Simulation summary

vdW-DF3-opt2 predicts that AuIF6 (Fm-3m) has an electron effective mass of 0.55 m_0.